compound & symmetry & functional & energy of formation [eV per atom] \\
\hline
NiNb2 & I4/mcm & PET-OMat-S (machine-learned potential) & -0.16 \\
AuBa2O2F & R-3m & SevenNet-0 (machine-learned potential) & -2.34 \\
GaAlBe2Si2As6 & P1 & HSE06 & -0.37 \\
SnHgAu2S2Te2 & Fmm2 & PBEsol & -0.06 \\